Computed values

* α-cristobalite SiO2(101) with 4.9 single silanols per nm², reaction Hf-O-H* + SiH3(NiPr2) → Hf-O-SiH3* + HNiPr2 (next cycle's ligand exchange; following O-H* + HfCl4 → O-HfCl3* + HCl and then O-HfCl3* + H2O → O-HfCl2(OH)* + HCl and then O-HfCl2(OH)* + H2O → O-HfCl(OH)2* + HCl and then O-HfCl(OH)2* + H2O → O-Hf(OH)3* + HCl; the grafted Hf is bonded to one O and one OH of the surface), 1.63 nm² cell: rev-vdW-DF2//r2SCAN+rVV10 (remark: r2SCAN+rVV10 missed its lab check on barriers) Ea from the adsorbed state 0.35 eV, ΔETS with reactants at infinite separation as reference -0.42 eV, barrier for the back reaction of the adsorbed products 0.97 eV, max(Ej − Ei) over all states i and later states j of the reaction path, including the desorbed state 0.69 eV
* Si(100)-(2×1), with one H on each dimer atom, reaction Si-H* + Ru(tmm)(CO)3 → Si-Ru(CO)3(tmm·H)* (Ru(tmm)(CO)3 = tricarbonyl(trimethylenemethane)ruthenium), 1.18 nm² cell: ωB97M-V//r2SCAN+rVV10 (remark: r2SCAN+rVV10 missed its lab check on barriers; from a constrained structure, not a true saddle) activation barrier relative to the adsorbed state 1.90 eV, ΔE‡ relative to the separated reactants 1.42 eV
* hydrogen-terminated germanium (111) with one Ge-H bond per top-layer atom, etch step (*Ge)3GeF + HF(g) → (*Ge)2GeF2 + *GeH (HF breaking the Ge-Ge back bond), periodic slab with a lateral area of 1.25 nm²: rev-vdW-DF2//r2SCAN+rVV10 (remark: r2SCAN+rVV10 missed its lab check on barriers) Ea (from the adsorbed state) 1.93 eV, saddle-point energy relative to the separated-reactant asymptote 1.50 eV, backward activation energy Ea,b 1.16 eV
* amorphous Si3N4 film surface with NH2 and NH site densities of 4.3 and 4.3 nm⁻², respectively, reaction N-H* + PH3 → N-PH2* + H2, lateral cell area: 1.16 nm²: HSE06-D3(BJ)//r2SCAN+rVV10 (remark: r2SCAN+rVV10 missed its lab check on barriers; its edge-sharing tetrahedra may be unusually reactive; one patch of a glass that a learned potential made; the slab has a lower form) activation barrier relative to the adsorbed state 2.38 eV, ΔE‡ relative to the separated reactants 1.95 eV